Formula & Space group & Case & Functional & Remark & Result & lab value \\
\hline
Cd3ZnTeSe3 & R3m & - & PBEsol & - & mean electron effective mass 0.06 m_e & - \\
In2PSb & R-3m & (11-20) surface, 6.0 Å film & r2SCAN & - & work function 4.22 eV & - \\
MgZnGeO4 & Imma & N_O defect (next to 1 Ge, 1 Mg and 2 Zn), 1/16 substitution & LDA & - & net spin moment of the cell 1 μB; largest spin moment on one atom 0.574 μB & - \\
CdCr2Se4 & I41/amd & Pb substituting for Cr, 1 in 8 & mBJ & - & net spin moment of the cell 20 μB; largest spin moment on one atom 2.880 μB & - \\
ZrGeSi4O12 & C222 & - & MACE-MPA-0+D3(BJ) (machine-learned potential) & - & highest zone-centre vibration of the computed cell 1177 cm⁻¹ & - \\
Cu2ZnSnS4 & I-4 & Sb substituting for Zn, under -1.6% of biaxial strain in the (001) plane, 1 in 4 & optB86b-vdW & - & calculated widest gap near the Fermi level 0.214 eV; calculated gap between filled and empty levels 0.000 eV & - \\
TaSnSe4 & P2/m & freestanding sheet, 4-layer slab & r2SCAN+rVV10 & - & work function 5.44 eV & - \\
titanium(III) oxychloride (TiOCl) & Pmmn & freestanding sheet, layer count 1 & LDA & - & work function 5.38 eV & - \\
gallium nitride (GaN) & - & (110)-oriented film, thickness of about 11 Å, with substitution of the outermost Ga by B & PBEsol & - & ionization energy 6.25 eV & - \\
Pd3Li3Al2 & Pmm2 & v_Al^{0} defect (site 1 of 2), simulation box of 32 atoms & PBE & - & mean outward shift of the defect site's first shell of neighbours -0.040 Å; largest shift of a host atom 0.273 Å & - \\
WC-type VN & P-6m2 & (11-20) surface, 4.1 Å film & PBE & - & work function 4.00 eV & VN (Fm-3m): work function 2.75 eV (thermionic emission) \\
BaSr3Mn4O12 & P-6m2 & - & PBE & not the ground state & largest spin moment on one atom 2.695 μB & - \\